1. β-Si3N4(0001) functionalized with NH2 at 6.0/nm² and NH at 6.0/nm², band of the antisymmetric N-H stretch of weakly hydrogen-bonded NH2 bonded to Si (the higher in wavenumber of 2 such; one mode per cell) at the reacting site after the step N-H* + HfI4 → N-HfI3* + HI, 1.5 nm² per periodic cell: r²SCAN+rVV10 (remark: such values missed their lab check in r2SCAN+rVV10; the product may have lower forms; rough for a hydrogen-bonded group) anharmonic wavenumber (Morse estimate) 3460 cm-1
2. an extra Rh atom in amorphous Ga2O3, Fermi level at mid-gap: PBEsol on r²SCAN geometries (remark: not checked against measurements; a learned potential made the glass) most stable charge state 2 e
3. an extra B atom in amorphous Ru80P20, relaxed from the largest voids, mean over sites: PBEsol on r²SCAN geometries (remark: the same calculation in r2SCAN missed its lab check; a learned potential made the glass; some hops end in hardly any well; single hops understate the barrier to diffusion) barrier of the easiest single hop 1.04 eV
4. cubic indium oxide, indium-site silicon paired with indium-site silicon, minimum-energy configuration at every charge state: r²SCAN (remark: not checked against measurements) relaxation volume (charge +2, Fermi level at the valence band top) -17.9 Å³, relaxation volume (charge +2, Fermi level at the conduction band bottom) -7.1 Å³, slope of the formation energy with tensile biaxial strain in the (001) plane (charge +2, Fermi level at the valence band top, minimum over orientations) 79 meV/%, slope of the formation energy with tensile biaxial strain in the (001) plane (charge +2, Fermi level at the valence band top, maximum over orientations) 287 meV/%, slope of the formation energy with tensile strain under uniaxial stress along [110] (charge +2, Fermi level at the valence band top, minimum over orientations) -32 meV/%, slope of the formation energy with tensile strain under uniaxial stress along [110] (charge +2, Fermi level at the valence band top, maximum over orientations) 122 meV/%
5. cubic boron arsenide, arsenic-site silicon paired with hydrogen at an interstitial site, charge 0, atom: Si with 1 H at 1.58 Å and 3 B at 1.98 to 2.00 Å, part of the defect: PBEsol ΔSCF on r²SCAN geometries (remark: such values missed their lab check; one k-point can split like atoms by about 0.3 eV; the frozen core may make Si's shifts 10 to 20% too large) core-level Si 2p binding-energy shift (relative to Si on B's site at charge +1) -0.96 eV
6. alpha-alumina, aluminum-site carbon paired with aluminum-site germanium, charge -1, spin 1/2, about C3 symmetry, nucleus: C with 3 O at 1.41 Å and 1 Ge at 1.91 Å, part of the defect, 1.91 Å from the atom with the most spin: r²SCAN on HSE06 geometries (remark: this charge is never the stable one; in a test radical the isotropic part was over 25% off the all-electron value) isotropic ¹³C hyperfine coupling a 28.7 MHz, axial ¹³C hyperfine coupling b (A∥ = a + 2b) 4.12 MHz
7. thermal ALD of Rh on Rh(111) from Rh(EtCp)(CO)2, then HCHO, doses: 10 Pa for 2 s then 100 Pa for 10 s, with 5 s purges: a mean-field microkinetic model on optB88-vdW//rev-vdW-DF2 (worse than guessing on published processes) (remark: this model missed its lab check; the model has no sink for the precursor's carbon, so any that stays limits growth; self-limited growth, with solid C favoured; not yet steady) net Rh growth per cycle (300 °C) 0.63 atoms/nm²
8. alpha-quartz SiO2 (P3221), S on O's site next to Sn on Si's site, charge +1, spin 1/2, about C1 symmetry, nucleus: S with 1 Si at 2.17 Å and 1 Sn at 2.45 Å, part of the defect and with the most spin: DD-PBE0 on HSE06 geometries (remark: the isotropic part lacks core polarization) isotropic ³³S hyperfine coupling a 27.4 MHz, axial ³³S hyperfine coupling b (A∥ = a + 2b) 86.1 MHz
9. polar orthorhombic (Pca21) ZrO2 with Ca on 6.25% of the cation sites and Ta on 12.5% of the cation sites, stress-free, one quasi-random Zr26Ta4Ca2O64 cell, uniform polarization reversal with oxygen crossing the cation planes, through Pbcm: r²SCAN (remark: the same calculation in r2SCAN+rVV10 missed its lab check; real films switch at far lower fields) intrinsic coercive field from the path's steepest slope (forward) 15.2 MV/cm, intrinsic coercive field from the path's steepest slope (backward) 18.6 MV/cm
10. hydroxylated anatase TiO2(001) with 4.7 terminal OH/nm², reaction O-H* + Si2Cl6 → O-Si(SiCl3)Cl2* + HCl (first ligand exchange; SiCl3 = trichlorosilyl), in-plane supercell area 1.28 nm²: rev-vdW-DF2//r²SCAN+rVV10 (remark: not checked against measurements; a more strongly bound state lies off this path) adsorption energy before reaction (negative if bound) -0.48 eV
11. monoclinic ZrO2 (P21/c), As on O's site, on the O site with 3 Zr neighbours at a mean 2.09 Å, net spin 1 μB at charge +2 and 0 μB at charge +1: r²SCAN (remark: it has rearranged away from the named sites; one charge is never the lowest (negative U); such values missed their lab check) emission width at 0 K (electron capture at charge +2) 0.42 eV
12. a-HfO2/1L-MoS2 heterostructure, O atom (bonded to 3 Hf at 2.02 to 2.13 Å; 1.8 Å from the defect's centre; 3.3 Å into the amorphous HfO2 from the interface) at an O vacancy (charge +2; 4.2 Å into the amorphous HfO2 from the interface) in a stack: HSE06 ΔSCF on HSE06+D3(BJ) geometries (remark: atoms' shifts narrowly missed their lab check; one small model of the interface) core-level O 1s binding-energy shift (relative to the mean line inside the amorphous HfO2 without the defect) 0.93 eV
13. transition state of the gas-phase protolysis Pt(CH3O)(MeCp)(CH3)2 + CH3OH → Pt(CH3O)2(MeCp)(CH3) + CH4, on the S = 0 spin surface: ωB97X-D3(BJ) magnitude of the imaginary frequency 1013 cm-1, Pt-H distance (additional bond between the two reactants) 1.85 Å, Pt-H Mayer bond order (additional bond between the two reactants) 0.14, total Hirshfeld charge on the first reactant's atoms 0.17 e
14. gaseous CMe, name: methylcarbon: binary-encounter-Bethe (BEB) theory on Hartree-Fock orbitals with an ωB97M-V threshold (remark: this method missed its lab check) peak total electron-impact ionization cross section 4.96 Å²
15. amorphous In-Zn oxide (In:Zn = 1:1), O atom (bonded to 3 In and 1 Zn; 3.99 Å from the defect) at interstitial H (charge +1; as a hydroxyl; nearest metals Zn at 2.5 Å, In at 2.6 Å, In at 2.6 Å, In at 2.7 Å and In at 3.1 Å): HSE06 on r²SCAN geometries (remark: such values missed their lab check; a learned potential made the glass; includes a lasting rearrangement of the glass) quadrupole coupling C_Q of ¹⁷O 2.30 MHz
16. substrate-free Hf0.5Zr0.5O2 film with a thickness of 6 cation layers, cut parallel to the (001) plane of the polar Pca21 crystal, polar c axis, alternate Hf and Zr layers, 1 × 2 in-plane cell, OH⁻/H⁺ passivation (2 of each, OH⁻ on the positive face, H⁺ on the negative face), 2 Sc-for-Hf substitution and 1 O vacancy per 53 Å² cell, dopants in the outermost cation plane at the negative face: r²SCAN+rVV10 (remark: not checked against measurements) solution energy (taking up bixbyite Sc2O3 and giving off monoclinic HfO2) -0.291 eV per Sc
17. interstitial H near the interface of amorphous Al2O3 on ZnO(11-20), depth of 1.9 Å in amorphous Al2O3 from interface 1, 1 O neighbor(s) in charge state +1, 1 Al neighbor(s) in charge state -1: HSE (remark: one site in one model; a metastable level; this method missed its lab check; includes rebonding) vertical level above valence band of ZnO (charge -1 to 0) 0.07 eV, relaxation energy after the vertical transition (charge -1 to 0) 1.64 eV, mass-weighted displacement ΔQ between the charge states (0/-1) 6.4 amu^½ Å
18. Re on W's site in amorphous W50Si20N30, mean over sites: RPBE on r²SCAN geometries (remark: not checked against measurements; a learned potential made the glass) substitution energy (against bulk Re and bulk W) 0.38 eV
19. gallium aluminum nitride (GaAl7N8) (No. 8), aluminum-site vanadium, ordered alloy, Wyckoff position 4b, coordinated by 4 N at an average distance of 1.89 Å: DD-RSH-CAM distance from the V atom to its nearest neighbour, N (charge +2) 1.79 Å, displacement of the V atom from the lattice site (charge +2) 0.01 Å, distance from the V atom to its nearest neighbour, N (charge +1) 1.87 Å, displacement of the V atom from the lattice site (charge +1) 0.04 Å, distance from the V atom to its nearest neighbour, N (charge 0) 1.96 Å, displacement of the V atom from the lattice site (charge 0) 0.04 Å
20. SiH2Cl2 adsorbed on a PtSi(011) slab (axes b < a < c), Si-terminated and precovered with 17.7 Pt per nm², slab cell with a surface area of 1.58 nm²: rev-vdW-DF2 (remark: this method missed its lab check on clean surfaces; an adsorbed state may be short-lived; it may split as it lands) adsorption energy (negative if bound) -0.64 eV
21. polar orthorhombic (Pca21) ZrO2 with Er on 6.25% of the cation sites and compensating vacancies on 1.56% of the O sites, biaxially strained (-2%) (111) film, single Zr30Er2O63 SQS, coherent polarization reversal by exchange of the polar and nonpolar spacer layers: HSE06 on r²SCAN+rVV10 geometries (remark: not checked against measurements) switching barrier 29.8 meV per formula unit
22. vanadium nitride (No. 187), Cl bound to the N vacancy, 6 V and 8 N around the Cl atom, energy to form the vacancy counted, Cl2 gas as the Cl source, removed N placed in a pure N reservoir: r²SCAN+rVV10 on rescaled r²SCAN geometries (remark: not checked against measurements) solution energy (without zero-point energy) 4.19 eV, solution energy (with zero-point energy from r2SCAN) 4.26 eV
23. amorphous Ga-Zn oxide (Ga:Zn = 1:2), O atom (neighbours Ga at 1.88 Å (which has 4 O), Zn at 1.90 Å (3 O), Zn at 1.94 Å (4 O), Zn at 2.31 Å (5 O); 2.48 Å from the defect) at an O vacancy holding one H (charge +1; as H on metal; the missing O was bonded to 1 Ga and 2 Zn; nearest metals Ga at 1.7 Å, Zn at 2.0 Å, Zn at 2.1 Å, Ga at 3.0 Å and Zn at 3.4 Å): LAK on r²SCAN geometries (remark: such values missed their lab check; a learned potential made the glass) quadrupole coupling C_Q of ¹⁷O 3.08 MHz, field-gradient asymmetry η 0.29
24. HF adsorbed on an IrSi(011) slab (axes b < a < c), Si-terminated and precovered with 5.1 F per nm², slab cell with a surface area of 1.57 nm²: optB88-vdW//rev-vdW-DF2 (remark: the same calculation in rev-vdW-DF2 missed its lab check on clean surfaces) adsorption energy (negative if bound) -0.37 eV, change in adsorption energy from the clean surface (positive if weaker) -0.04 eV